Computed values

We ran scalar-relativistic MP2 on a free pair of neutral helium and germanium atoms (b = 0 trajectory on the lowest electronic state found, as a function of relative translational energy) (remark: not checked against measurements) and found that its r_min at 1000 eV is 0.2293 Å and its r_min at 3000 eV is 0.1299 Å.
When the reaction TaBr5* + SiI3* → TaBr4* + SiBrI3* on Si-terminated TaSi2(10-12) is calculated with r2SCAN+rVV10//rev-vdW-DF2 (remark: the same calculation in rev-vdW-DF2 missed its lab check; the barrier may be far too high, as the path may not begin at the reactant's lowest pose; only an estimate, as no saddle converged), the barrier height from the separately adsorbed reactants is 1.06 eV.
When the ligand transfer F* + Si(CH3)4 → CH3* + SiF(CH3)3, which hands CH3 to the added Al atom (originally bonded to 5 F) on α-AlF3(01-12) with one extra AlF3 formula unit (surface area of 1.92 nm² per cell) is calculated with rev-vdW-DF2//r2SCAN+rVV10 (remark: r2SCAN+rVV10 missed its lab check on barriers; a higher saddle may lie on the way; the barrier may be largely the molecule's release from another site; the product has a lower form), the Ea,overall (largest rise from any state to a later one, incl. desorption) is 1.38 eV.
When the gas-phase dissociative ionization e⁻ + ReOF2 → ReOF + F⁺ + 2 e⁻ is calculated with r2SCAN-D4//ωB97X-D3(BJ) (remark: not checked against measurements), the reaction threshold energy from thermochemistry at 0 K is 23.13 eV.
When Mo-substituted ZnO (P63mc, Zn-site dopant fraction 2.08%, dopant density 8.8×10²⁰ cm⁻³) (periodically doped with neutral impurities, r2SCAN cell parameters from before doping, excluding SOC) is calculated with r2SCAN meta-GGA (remark: not checked against measurements; the Fermi level is uncertain), the Fermi level position above the CBM is 1.441 eV.
We ran r2SCAN meta-GGA on a •N≡Ga2Al center near the Si3N4 interface with polar Al0.25Ga0.75N surfaces (0.8 Å into the Al0.25Ga0.75N from interface 2, the N face, (000-1), of Al0.25Ga0.75N against Si3N4, total charge +1, reaction: N-H + H on an anion → bare N + H2) (remark: one path at one site in one model; an end point may not be fully relaxed; the path dips below its start; more than one step, with one saddle converged; a lower spin state wasn't relaxed; only H's modes are counted; not checked against measurements) and found that its ZPE correction to the forward barrier (H) is -0.317 eV, its zero-point energy contribution to the forward reaction barrier for deuterium is -0.224 eV, its zero-point energy correction to the reverse barrier for hydrogen is -0.069 eV, its zero-point correction to the reverse barrier with deuterium is -0.048 eV, its ΔZPE of reaction for H is -0.248 eV and its ΔZPE of reaction for D is -0.176 eV.
When a surface Ti atom (bonded to 8 Si, and to F of the adsorbate; 0.1 Å above the adsorbate-free surface's top heavy atom) beside adsorbed atomic F on bare C54-TiSi2(001) (coverage 0.64 per nm²) is calculated with r2SCAN+rVV10 (remark: the thin slab distorts; the surface is metastable, as it has a lower form), the Ti-Si bond length (min) is 2.65 Å, the largest bond length d(Ti–Si) is 2.97 Å and the r(Ti_surf–F_ads) is 1.80 Å.
We ran r2SCAN+rVV10 on an adsorbed cobalt cluster of 4 atoms on single-layer WS2 (lowest total energy among the structures sampled, no cluster-surface reaction) (remark: this method missed its lab check; the reference is hcp Co, though this method puts fcc lower) and found that its excess energy per atom relative to the bulk metal is 2.13 eV.
When a surface Zn atom (bonded to 3 O, and to O of the adsorbate; 1.6 Å below the adsorbate-free surface's top heavy atom) beside reacted acetic acid (split into C2H3O2 (on In and Zn) and H (on O)) on bare amorphous InGaZnO4 (coverage 0.86 per nm²) is calculated with r2SCAN ΔSCF on r2SCAN+rVV10 geometries (remark: its lab check passed, but had no case like this; one small patch, and a learned potential made the glass; its calibration, in a metal, may not carry over; other products may be lower), the Zn 2p3/2 binding energy (referenced to the vacuum level of the adsorbate-free surface, calibrated to one measured line) is 1027.70 eV.
We ran PBE0-D3(BJ) on the gas-phase reaction [ZnCl2]2 → 2 ZnCl2 (remark: not checked against measurements) and found that its ΔH_diss at 298 K is 87.0 kJ/mol and its entropy of reaction, ΔS_rxn (T = 298 K, P = 1 bar) is 132 J/(mol K).
We ran RPBE on a single Ir adatom on Ir(111) with Ta in a quarter of its top layer (remark: not checked against measurements; the added element's arrangement is assumed) and found that its Ed (hopping, easiest direction) is 0.637 eV.
We ran LAK on r2SCAN geometries on a Zn atom (bonded to 5 O; 3.22 Å from the defect) at an O vacancy holding one H (charge -1; as H on metal; the missing O was bonded to 2 Ga and 1 Zn; nearest metals Ga at 1.8 Å, Zn at 1.9 Å, Ga at 2.7 Å, Ga at 3.1 Å and Ga at 3.4 Å) in amorphous phase of In-Ga-Zn-O with 1:1:4 cation stoichiometry (remark: such values missed their lab check; a learned potential made the glass; it may ionize in a larger cell; metals trap two of the electrons, and in HSE06 such forms are almost never as stable as charge +1) and found that its zinc-67 quadrupolar coupling C_Q is 7.7 MHz.
When star-C4 adsorbed on Rh(211) (star-C4: three bare carbon atoms around a fourth) is calculated with rev-vdW-DF2 (remark: this method missed its lab check), the ΔEf [CH4(g)/H2(g) reference] is 6.51 eV.
We ran r2SCAN meta-GGA on a Ga atom (neighbours O at 1.86, 1.86, 1.93, 1.95 and 1.98 Å; nearest metal In at 2.99 Å; 2.12 Å from the defect) at an O vacancy (charge +1; the missing O was bonded to 1 In and 3 Ga; nearest metals Ga at 1.8 Å, Ga at 2.1 Å, Ga at 2.5 Å, In at 2.5 Å and Ga at 3.2 Å) in amorphous phase of In-Ga-Zn-O with 1:4:1 cation stoichiometry (remark: not checked against measurements; a learned potential made the glass; this method's Ga and In couplings were 30 to 70% too small in two measured radicals; the isotropic part lacks core polarization; this form is never the stable one in HSE06) and found that its a_iso for ⁶⁹Ga is 4.7 MHz, its ⁶⁹Ga hyperfine tensor principal component with the smallest absolute value is 1.2 MHz, its ⁶⁹Ga hyperfine principal value (intermediate in magnitude) is 1.7 MHz and its largest-magnitude principal value of the ⁶⁹Ga hyperfine tensor is 11.2 MHz.
When the decomposition of chemisorbed or physisorbed SiF4 to surface-bound SiF3 and F on Si/Ti-terminated Ti5Si3(0001) is calculated with harmonic transition-state theory on r2SCAN+rVV10//rev-vdW-DF2 (remark: the same calculation in rev-vdW-DF2 missed its lab check on barriers; run without spin, with rev-vdW-DF2's change with spin added; the program warned about an electronic state; the barrier may be too low, as DFT didn't follow the whole path), the decadic logarithm of the forward rate coefficient in s⁻¹ at 200 °C is 11.2, the decadic logarithm of the forward rate coefficient in s⁻¹ at 300 °C is 11.5, the decadic logarithm of the forward rate coefficient in s⁻¹ at 400 °C is 11.8, the 300 °C reverse rate constant per site at unit coverages, log10(k/s⁻¹) is -1.7 and the log10 of the reactive sticking coefficient at 300 °C is 0.0.
When anion dissociation (NbOF3⁻ → NbOF2⁻ + F, gas phase) is calculated with ωB97M-V//ωB97X-D3(BJ) (remark: not checked against measurements), the D(0 K) is 5.76 eV.
We ran r2SCAN+SOC on gamma''-NbNi3 (r2SCAN lattice parameters and atomic positions) and found that its ballistic conductance per unit area across the (001) plane is 0.471 ×10¹⁵ S/m², its ballistic conductance per unit area across the (100) plane is 0.573 ×10¹⁵ S/m², its ballistic conductance per unit area across the (110) plane is 0.629 ×10¹⁵ S/m², its ballistic conductance per unit area across the (101) plane is 0.556 ×10¹⁵ S/m² and its ballistic conductance per unit area across the (111) plane is 0.610 ×10¹⁵ S/m².
When an unsupported 5-cation-layer (111) slab cleaved from ferroelectric o-HfO2 (Pca21) (c as the polar axis, uptake of 2 H2O per surface plus transfer of 1 H⁺ from the positive to the negative surface, cell area 45 Å²) is calculated with r2SCAN+rVV10 (remark: not checked against measurements; sensitive to the arrangement of H), the E_vac(P+ face) − E_vac(P− face) is -0.33 eV and the ionisation potential shift relative to the clean slab (measured from the bulk valence band maximum, averaged over the two faces) is -1.06 eV.
We ran r2SCAN+rVV10 on HfO2 (Pca2₁) doped with Sn at 6.25% of the cation sublattice (stress-free, one SQS (Hf30Sn2O64), homogeneous switching, polar layers become spacers and spacers become polar) (remark: not checked against measurements) and found that its switching barrier Eb is 69.7 meV per formula unit, its energy of the switched state relative to the initial state, with the dopant sites unchanged is 0.0 meV per formula unit and its Ps = ΔP/2 along the c axis is 52.7 μC cm⁻².
We ran transition-state theory on optB88-vdW//r2SCAN+rVV10 on tricarbonyl(trimethylenemethane)ruthenium adsorbed on a full inhibitor layer of trimethylamine (bound by NMe3 → C3H8N* + ½ H2; 3.2 per nm²) on Ru(0001) (clean surface) (surface cell area 1.57 nm², p = 10 Pa) (remark: not checked against measurements; it binds more strongly between the inhibitors; rates may be too high at low temperature; with estimated vibrations) and found that its log₁₀ of the equilibrium fractional surface coverage of the undissociated molecule at 250 °C, reactions excluded is -6.8.
We ran transition-state theory on HSE06-D3(BJ)//r2SCAN+rVV10 on the reaction O-H* + MoO2Cl2 → O-MoO2Cl* + HCl at a full inhibitor layer of butyltrihydroxysilane (bound by Si(nBu)(OH)3 + OH* → SiC4H11O3* + H2O; 3.6 per nm²), less one molecule per cell, on amorphous Al2O3 film surface with an areal OH density of 7.2/nm² (surface cell area 1.11 nm², p = 10 Pa) (remark: not checked against measurements; one patch of a glass that a learned potential made; the separated products may be too high; the slab has a lower form; with estimated vibrations) and found that its Arrhenius activation energy of the gaseous product's desorption step, 400 °C is 0.26 eV and its log10(k_des/s⁻¹) of the gaseous product at 400 °C is 13.1.
We ran r2SCAN-D4/SMD//B3LYP-D4 with no outer waters on the aqueous half-reaction [MoO2Cl(OH)2]²⁻ + H2O + H⁺ + e⁻ ⇌ [MoCl(OH)5]²⁻ (remark: the same calculation in ωB97M-V/SMD missed its lab check; the method's mean absolute error on like measurements is 0.26 V) and found that its E°_red (vs. SHE) is -0.60 V.
We ran HSE06 ΔSCF on r2SCAN+rVV10 geometries on an O atom (bonded to C and Zr; one of 4 alike) of gaseous tetramethoxozirconium (Zr(OMe)4) (isolated molecule) (remark: its lab check passed, but lacked some of these elements) and found that its O 1s photoelectron peak position on a vacuum-referenced binding-energy scale calibrated with one experimental line is 536.77 eV and its O 1s CLS relative to O coordinated to 2 H in an isolated H2O molecule is -3.13 eV.
We ran ωB97M-V//ωB97X-D3(BJ) on the gas-phase dissociation TiH2Cl2⁻ → TiH2Cl + Cl⁻ (remark: not checked against measurements) and found that its D(0 K) is 3.06 eV.